Simulation summary

At the DFT-PBE level, Rb2CO3 (space group P63/mcm) shows a magnetic moment of 0.00 μB per atom.
At the DFT (r2SCAN) level, Ca13Ni2Zn2 (space group Immm) shows a magnetic moment of 0.00 μB per atom.
According to r2SCAN+U, LiMn2O4 (space group Imma) has a magnetic moment of 0.00 μB per atom.
At the DFT (r2SCAN) level, Cs2GaAlH4 (space group P21/m) shows a magnetic moment of 0.00 μB per atom.
According to r2SCAN+U, KFe2OF5 (space group P4/mmm) has a magnetic moment of 0.00 μB per atom.
At the DFT (r2SCAN) level, Ru2Ge3 (space group P-4c2) shows a magnetic moment of 0.00 μB per atom.
According to r2SCAN+rVV10, Y2Se3 (space group Fddd) has a magnetic moment of 0.00 μB per atom.
According to DFT (r2SCAN), Sr3PtPb (space group Pnma) has a magnetic moment of 0.00 μB per atom.
According to DFT (r2SCAN), RbCrSe2 (space group R-3m) has a magnetic moment of 0.75 μB per atom.
According to DFT-PBE, SrMg (space group Pm-3m) has a magnetic moment of 0.00 μB per atom.
At the DFT (r2SCAN) level, Ac4N2S3 (space group C2/m) shows a magnetic moment of 0.00 μB per atom.
At the DFT-PBEsol level, PtAs2 (space group Pa-3) shows a magnetic moment of 0.00 μB per atom.
According to DFT (r2SCAN), BaCu(SeO3)2 (space group C2/c) (remark: the magnetic order is undecided) has a magnetic moment of 0.00 μB per atom.
At the DFT (r2SCAN) level, HgAuSBr (space group P21/m) shows a magnetic moment of 0.00 μB per atom.
According to DFT-PBE, SmZn4 (space group C2/m) (remark: 4f moments left out) has a magnetic moment of 0.00 μB per atom.
At the DFT (r2SCAN) level, RbSb(BO3)2 (space group R-3m) shows a magnetic moment of 0.00 μB per atom.
According to r2SCAN+U, NaYNiRuO6 (space group Pc) has a magnetic moment of 0.00 μB per atom.
At the r2SCAN+rVV10 level, Ca2PbCl6 (space group P-62m) shows a magnetic moment of 0.00 μB per atom.
According to DFT-PBE, LuPd2Al (space group Fm-3m) has a magnetic moment of 0.00 μB per atom.
According to DFT (r2SCAN), AuCN (space group P6mm) has a magnetic moment of 0.00 μB per atom.
At the DFT-PBE level, Sc5B6C6 (space group P-31m) shows a magnetic moment of 0.00 μB per atom.
At the r2SCAN+rVV10 level, SiHCl3 (space group Pnma) shows a magnetic moment of 0.00 μB per atom.
According to DFT-PBE, MgFe6Ge4 (space group R-3m) has a magnetic moment of 0.00 μB per atom.
According to r2SCAN+U, AlMoO4 (space group P-421m) has a magnetic moment of 0.00 μB per atom.
At the DFT-PBE level, EuBi2O4I (space group P4/mmm) shows a magnetic moment of 0.00 μB per atom.
According to r2SCAN+rVV10, Cs3Lu5Sb6 (space group F222) has a magnetic moment of 0.00 μB per atom.
At the r2SCAN+D4 level, (SBr2Cl)(SO3Cl) (space group P-1) shows a magnetic moment of 0.00 μB per atom.
At the r2SCAN+rVV10 level, lithium niobate-type FeTiO3 shows a magnetic moment of 0.00 μB per atom.
According to r2SCAN+D4, SeOBr2 (space group P-1) has a magnetic moment of 0.00 μB per atom.
At the r2SCAN+rVV10 level, KTiNbO5 (space group Pnma) shows a magnetic moment of 0.00 μB per atom.
According to r2SCANh, Ruddlesden-Popper Ba2PbO4 has a magnetic moment of 0.00 μB per atom.
At the r2SCAN+D4 level, PCl7 (space group P-421m) shows a magnetic moment of 0.00 μB per atom.